DFT results

## wurtzite mercury(II) sulfide
PBE results
remark: doubtful
heat of formation: -0.13 eV/atom
observed: HgS (α (cinnabar), P3121): formation enthalpy -58.2 kJ/mol (298 K)

## HfZr7C5N3 (Cm)
PET-OMat-S (machine-learned potential) results
heat of formation: -1.31 eV/atom

## ZrTiNi8As4 (Cmmm)
PBE results
remark: doubtful: it includes the strain energy of another functional's geometry
heat of formation: -0.44 eV/atom

## CdMnCl4 (P2/m)
LDA results
remark: doubtful: it includes the strain energy of another functional's geometry
heat of formation: -1.10 eV/atom